First-principles data

BaLa₂YRu [P4/mmm] | r2SCAN | mean Bader basin volume (Ba) 37.7 Å³ | mean Bader basin volume (La) 35.2 Å³ | mean Bader basin volume (Y) 34.0 Å³ | mean Bader basin volume (Ru) 39.3 Å³
RbMg(CO3)F [P-62m] | r2SCAN | mean Bader basin volume (Rb) 23.7 Å³ | mean Bader basin volume (Mg) 4.6 Å³ | mean Bader basin volume (C) 3.5 Å³ | mean Bader basin volume (O) 15.2 Å³ | mean Bader basin volume (F) 14.9 Å³